Relaxed structures from a DFT study of SiH3 adsorbed on Ni/Si-terminated NiSi(111) precovered with 2.6 PF3 per nm²

They can include metastable forms and reference structures, such as a clean host or a free molecule. Learned potentials proposed many of the starting structures, and made any amorphous part.

A slab (F9H3Ni42P3Si49), relaxed in rev-vdW-DF2 with the first 51 atoms held:
106
Lattice="12.2077 0 0 -3.6401 9.4845 0 0 0 25" pbc="T T F"
Si 10.925 0.632 6
Si 5.643 3.794 6
Si 0.36 6.955 6
Ni 10.224 2.833 6.214
Ni 4.942 5.995 6.214
Ni -0.341 9.156 6.214
Si 5.426 0.475 6.349
Si 0.144 3.637 6.349
Si 7.069 6.798 6.349
Si 1.746 1.488 6.425
Si 8.671 4.65 6.425
Si 3.389 7.811 6.425
Ni 3.874 2.291 6.56
Ni -1.409 5.453 6.56
Ni 5.516 8.614 6.56
Si 8.455 1.331 6.774
Si 3.172 4.492 6.774
Si -2.11 7.654 6.774
Ni 6.365 2.25 7.511
Ni 1.083 5.412 7.511
Ni 8.008 8.573 7.511
Ni -0.119 1.743 7.78
Ni 6.806 4.905 7.78
Ni 1.523 8.066 7.78
Si 9.998 2.662 8.517
Si 4.716 5.824 8.517
Si -0.567 8.985 8.517
Ni 2.372 1.702 8.731
Ni 9.297 4.863 8.731
Ni 4.015 8.025 8.731
Si 6.102 0.357 8.942
Si 4.499 2.505 8.866
Si 0.82 3.518 8.942
Si -0.783 5.667 8.866
Si 7.745 6.68 8.942
Si 6.142 8.828 8.866
Ni 8.229 1.16 9.077
Ni 2.947 4.321 9.077
Ni -2.336 7.483 9.077
Si 0.603 0.2 9.291
Si 7.528 3.361 9.291
Si 2.246 6.522 9.291
Ni 10.721 1.119 10.028
Ni 5.438 4.28 10.028
Ni 0.156 7.441 10.028
Ni 4.236 0.612 10.296
Ni -1.046 3.773 10.296
Ni 5.879 6.934 10.296
Si 2.147 1.531 11.033
Si 9.072 4.692 11.033
Si 3.789 7.854 11.033
Ni 1.433 3.718 11.23
Ni 8.37 6.889 11.219
Ni 6.696 0.567 11.255
Si 8.852 1.368 11.387
Si 5.153 2.388 11.42
Si 3.581 4.532 11.39
Si -0.122 5.547 11.431
Si -1.691 7.723 11.404
Ni 2.026 6.31 11.545
Si 6.804 8.701 11.45
Ni 0.382 0.008 11.571
Ni 7.302 3.164 11.561
Si -0.326 2.22 11.867
Si 6.61 5.389 11.852
Si 1.314 8.527 11.86
Ni 2.866 0.017 12.632
Ni 9.785 3.156 12.575
Ni 4.518 6.324 12.57
Ni 3.269 2.644 12.781
Ni -2.016 5.82 12.793
Ni 4.889 8.973 12.81
Si 6.495 0.346 13.626
Ni 5.711 2.538 13.619
Si 1.28 3.5 13.613
Ni 0.448 5.72 13.634
Si 8.199 6.687 13.593
Ni 7.366 8.89 13.659
Si 0.923 0.127 13.921
Si 7.83 3.225 13.884
Si 2.58 6.398 13.857
Si 9.437 1.244 13.954
Si 4.181 4.398 13.95
Si -1.117 7.585 13.984
Ni -0.566 1.965 14.219
Si -1.134 4.249 14.202
Ni 6.396 5.109 14.19
Si 5.789 7.4 14.229
Ni 1.113 8.265 14.206
Si 4.064 1.107 14.357
P -0.732 2.08 16.322
P 6.467 5.157 16.297
P 1.291 7.988 16.29
H 3.253 3.312 16.433
Si 3.51 1.838 16.542
F 1.531 6.522 16.828
F 10.112 2.521 16.995
F 7.598 6.008 16.998
F 2.488 8.69 17.046
H 2.301 1.166 17.101
F 0.221 3.037 17.142
F 6.705 3.8 17.069
F 11.7 0.763 17.161
F 5.241 5.667 17.156
F 0.133 8.359 17.303
H 4.661 1.623 17.468

A slab (F9H3Ni42P3Si49), relaxed in rev-vdW-DF2 with the first 51 atoms held:
106
Lattice="12.2077 0 0 -3.6401 9.4845 0 0 0 25" pbc="T T F"
Si 10.925 0.632 6
Si 5.643 3.794 6
Si 0.36 6.955 6
Ni 10.224 2.833 6.214
Ni 4.942 5.995 6.214
Ni -0.341 9.156 6.214
Si 5.426 0.475 6.349
Si 0.144 3.637 6.349
Si 7.069 6.798 6.349
Si 1.746 1.488 6.425
Si 8.671 4.65 6.425
Si 3.389 7.811 6.425
Ni 3.874 2.291 6.56
Ni -1.409 5.453 6.56
Ni 5.516 8.614 6.56
Si 8.455 1.331 6.774
Si 3.172 4.492 6.774
Si -2.11 7.654 6.774
Ni 6.365 2.25 7.511
Ni 1.083 5.412 7.511
Ni 8.008 8.573 7.511
Ni -0.119 1.743 7.78
Ni 6.806 4.905 7.78
Ni 1.523 8.066 7.78
Si 9.998 2.662 8.517
Si 4.716 5.824 8.517
Si -0.567 8.985 8.517
Ni 2.372 1.702 8.731
Ni 9.297 4.863 8.731
Ni 4.015 8.025 8.731
Si 6.102 0.357 8.942
Si 4.499 2.505 8.866
Si 0.82 3.518 8.942
Si -0.783 5.667 8.866
Si 7.745 6.68 8.942
Si 6.142 8.828 8.866
Ni 8.229 1.16 9.077
Ni 2.947 4.321 9.077
Ni -2.336 7.483 9.077
Si 0.603 0.2 9.291
Si 7.528 3.361 9.291
Si 2.246 6.522 9.291
Ni 10.721 1.119 10.028
Ni 5.438 4.28 10.028
Ni 0.156 7.441 10.028
Ni 4.236 0.612 10.296
Ni -1.046 3.773 10.296
Ni 5.879 6.934 10.296
Si 2.147 1.531 11.033
Si 9.072 4.692 11.033
Si 3.789 7.854 11.033
Ni 1.432 3.717 11.23
Ni 8.37 6.889 11.219
Ni 6.696 0.567 11.255
Si 8.852 1.368 11.386
Si 5.153 2.389 11.42
Si 3.58 4.532 11.39
Si -0.122 5.547 11.431
Si -1.691 7.723 11.404
Ni 2.026 6.31 11.545
Si 6.804 8.701 11.45
Ni 0.382 0.008 11.571
Ni 7.302 3.163 11.561
Si -0.326 2.22 11.867
Si 6.61 5.389 11.853
Si 1.314 8.527 11.86
Ni 2.866 0.017 12.632
Ni 9.784 3.156 12.576
Ni 4.518 6.324 12.57
Ni 3.269 2.644 12.781
Ni -2.016 5.82 12.793
Ni 4.889 8.973 12.81
Si 6.494 0.346 13.626
Ni 5.71 2.538 13.619
Si 1.279 3.5 13.612
Ni 0.447 5.72 13.635
Si 8.199 6.686 13.593
Ni 7.366 8.89 13.659
Si 0.923 0.126 13.921
Si 7.829 3.225 13.884
Si 2.579 6.398 13.856
Si 9.437 1.244 13.954
Si 4.179 4.398 13.951
Si -1.117 7.585 13.984
Ni -0.566 1.965 14.219
Si -1.135 4.248 14.203
Ni 6.395 5.109 14.19
Si 5.789 7.4 14.229
Ni 1.113 8.265 14.206
Si 4.062 1.107 14.357
P -0.733 2.077 16.322
P 6.463 5.158 16.297
P 1.299 7.993 16.289
H 3.24 3.31 16.431
Si 3.504 1.837 16.541
F 1.548 6.529 16.83
F 10.11 2.515 16.995
F 7.592 6.01 16.999
F 2.495 8.703 17.04
H 2.297 1.161 17.1
F 0.219 3.033 17.144
F 6.702 3.801 17.069
F 11.7 0.758 17.158
F 5.236 5.667 17.154
F 0.142 8.36 17.307
H 4.656 1.627 17.468

A slab (F9H3Ni42P3Si49), relaxed in rev-vdW-DF2 with the first 51 atoms held:
106
Lattice="12.2077 0 0 -3.6401 9.4845 0 0 0 25" pbc="T T F"
Si 10.925 0.632 6
Si 5.643 3.794 6
Si 0.36 6.955 6
Ni 10.224 2.833 6.214
Ni 4.942 5.995 6.214
Ni -0.341 9.156 6.214
Si 5.426 0.475 6.349
Si 0.144 3.637 6.349
Si 7.069 6.798 6.349
Si 1.746 1.488 6.425
Si 8.671 4.65 6.425
Si 3.389 7.811 6.425
Ni 3.874 2.291 6.56
Ni -1.409 5.453 6.56
Ni 5.516 8.614 6.56
Si 8.455 1.331 6.774
Si 3.172 4.492 6.774
Si -2.11 7.654 6.774
Ni 6.365 2.25 7.511
Ni 1.083 5.412 7.511
Ni 8.008 8.573 7.511
Ni -0.119 1.743 7.78
Ni 6.806 4.905 7.78
Ni 1.523 8.066 7.78
Si 9.998 2.662 8.517
Si 4.716 5.824 8.517
Si -0.567 8.985 8.517
Ni 2.372 1.702 8.731
Ni 9.297 4.863 8.731
Ni 4.015 8.025 8.731
Si 6.102 0.357 8.942
Si 4.499 2.505 8.866
Si 0.82 3.518 8.942
Si -0.783 5.667 8.866
Si 7.745 6.68 8.942
Si 6.142 8.828 8.866
Ni 8.229 1.16 9.077
Ni 2.947 4.321 9.077
Ni -2.336 7.483 9.077
Si 0.603 0.2 9.291
Si 7.528 3.361 9.291
Si 2.246 6.522 9.291
Ni 10.721 1.119 10.028
Ni 5.438 4.28 10.028
Ni 0.156 7.441 10.028
Ni 4.236 0.612 10.296
Ni -1.046 3.773 10.296
Ni 5.879 6.934 10.296
Si 2.147 1.531 11.033
Si 9.072 4.692 11.033
Si 3.789 7.854 11.033
Ni 6.716 0.564 11.232
Ni 1.432 3.734 11.239
Ni 8.362 6.886 11.245
Si 8.864 1.358 11.415
Si 5.16 2.377 11.447
Si 3.581 4.522 11.394
Si -0.128 5.549 11.424
Si -1.709 7.696 11.409
Ni 2.019 6.314 11.542
Si 6.817 8.704 11.47
Ni 0.382 0.027 11.592
Ni 7.301 3.161 11.569
Si -0.321 2.231 11.757
Si 6.608 5.382 11.865
Si 1.333 8.541 11.863
Ni 9.761 3.145 12.569
Ni 4.505 6.308 12.576
Ni -0.776 9.47 12.577
Ni 3.25 2.627 12.798
Ni -1.991 5.776 12.812
Ni 4.921 8.969 12.826
Si 6.547 0.356 13.601
Si 1.214 3.454 13.614
Ni 0.425 5.671 13.634
Si 8.244 6.643 13.626
Ni 5.692 2.508 13.673
Ni 7.426 8.871 13.711
Si 2.54 6.28 13.843
Ni -0.517 1.858 13.915
Si 7.842 3.197 13.896
Si 1.009 0.09 14.011
Si 4.186 4.369 13.954
Si -1.054 7.537 13.969
Si 9.498 1.236 14.054
Ni 6.393 5.082 14.218
Si 5.851 7.357 14.152
Ni 1.176 8.254 14.207
Si 4.015 1.046 14.298
Si -1.164 4.114 14.279
P 2.185 1.067 16.027
P 1.757 8.224 16.25
P 6.362 5.076 16.325
Si -1.537 4.274 16.599
F 3.217 7.682 16.555
F 2.683 2.46 16.651
F 0.758 1.204 16.779
H -1.903 5.694 16.901
H 9.572 3.364 17.045
F 2.751 0.021 17.084
F 5.525 0.063 17.1
F 6.601 3.704 17.064
F 5.069 5.518 17.115
F 7.412 5.948 17.117
H -0.272 3.922 17.308
F 0.988 7.322 17.287

A slab (F9H3Ni42P3Si49), relaxed in rev-vdW-DF2 with the first 51 atoms held:
106
Lattice="12.2077 0 0 -3.6401 9.4845 0 0 0 25" pbc="T T F"
Si 10.925 0.632 6
Si 5.643 3.794 6
Si 0.36 6.955 6
Ni 10.224 2.833 6.214
Ni 4.942 5.995 6.214
Ni -0.341 9.156 6.214
Si 5.426 0.475 6.349
Si 0.144 3.637 6.349
Si 7.069 6.798 6.349
Si 1.746 1.488 6.425
Si 8.671 4.65 6.425
Si 3.389 7.811 6.425
Ni 3.874 2.291 6.56
Ni -1.409 5.453 6.56
Ni 5.516 8.614 6.56
Si 8.455 1.331 6.774
Si 3.172 4.492 6.774
Si -2.11 7.654 6.774
Ni 6.365 2.25 7.511
Ni 1.083 5.412 7.511
Ni 8.008 8.573 7.511
Ni -0.119 1.743 7.78
Ni 6.806 4.905 7.78
Ni 1.523 8.066 7.78
Si 9.998 2.662 8.517
Si 4.716 5.824 8.517
Si -0.567 8.985 8.517
Ni 2.372 1.702 8.731
Ni 9.297 4.863 8.731
Ni 4.015 8.025 8.731
Si 6.102 0.357 8.942
Si 4.499 2.505 8.866
Si 0.82 3.518 8.942
Si -0.783 5.667 8.866
Si 7.745 6.68 8.942
Si 6.142 8.828 8.866
Ni 8.229 1.16 9.077
Ni 2.947 4.321 9.077
Ni -2.336 7.483 9.077
Si 0.603 0.2 9.291
Si 7.528 3.361 9.291
Si 2.246 6.522 9.291
Ni 10.721 1.119 10.028
Ni 5.438 4.28 10.028
Ni 0.156 7.441 10.028
Ni 4.236 0.612 10.296
Ni -1.046 3.773 10.296
Ni 5.879 6.934 10.296
Si 2.147 1.531 11.033
Si 9.072 4.692 11.033
Si 3.789 7.854 11.033
Ni 6.712 0.567 11.217
Ni 1.425 3.722 11.238
Ni 8.373 6.887 11.23
Si 8.856 1.371 11.385
Si 3.579 4.527 11.404
Si -0.133 5.553 11.419
Si -1.693 7.715 11.409
Si 5.149 2.381 11.456
Ni 2.015 6.315 11.541
Si 6.822 8.7 11.456
Ni 0.385 0.012 11.564
Ni 7.295 3.164 11.568
Si -0.343 2.217 11.851
Si 6.612 5.388 11.866
Si 1.331 8.545 11.866
Ni 2.861 0.015 12.576
Ni 9.758 3.156 12.585
Ni 4.517 6.318 12.575
Ni 3.239 2.645 12.818
Ni -2.009 5.839 12.803
Ni 4.92 8.956 12.798
Si 6.555 0.38 13.581
Si 1.21 3.519 13.598
Ni 0.423 5.73 13.634
Si 8.235 6.7 13.609
Ni 5.681 2.524 13.681
Ni 7.421 8.908 13.69
Si 2.554 6.289 13.832
Si 7.822 3.214 13.894
Si 0.996 0.158 13.993
Si 9.451 1.223 13.958
Si 4.188 4.392 13.986
Si -1.054 7.601 14
Ni -0.565 1.969 14.131
Si -1.213 4.276 14.234
Ni 6.402 5.108 14.218
Si 5.851 7.384 14.178
Ni 1.209 8.267 14.213
Si 4.022 1.046 14.305
H -0.641 1.841 15.839
P 2.254 0.869 16.086
P 1.916 8.232 16.222
Si -1.211 3.248 16.291
P 6.555 5.082 16.32
F 2.223 2.399 16.541
F 3.333 7.547 16.457
H 9.69 2.91 16.926
F 5.893 0.076 17.005
F 0.956 0.452 16.967
F 6.674 3.684 17.042
F 7.804 5.785 16.989
F 3.217 0.255 17.21
F 5.437 5.698 17.248
H -0.196 3.745 17.26
F 1.143 7.444 17.346
